DFT results

DFT (r2SCAN) run on Cs2PO3 (C2/m) finished: magnetic moment per atom = 0.00 Bohr magnetons per atom
DFT (r2SCAN) run on Bi2Mg2Sr (P-3m1, #164) finished: magnetic moment per atom = 0.00 Bohr magnetons per atom